Calculated properties

## HfZr2Pt2NiAl3 in Cm
HSE06 results
remark: doubtful: it includes the strain energy of another functional's geometry
energy difference ΔE with respect to the Amm2 ordered configuration: -13.37 meV per atom

## Cd2Hg2SeTe3 in P1
TM results
remark: doubtful: it includes the strain energy of another functional's geometry
energy difference ΔE with respect to the Amm2 ordered configuration: 3.199 meV per atom